DFT results

Q: What does EAM (force field) give for TaTi₃ (No. 225) (remark: doubtful: the cell and its end members may not have kept one structure)?
A: The ΔE_mix vs. Im3̄m Ta and Im3̄m Ti is 124.7 meV per atom.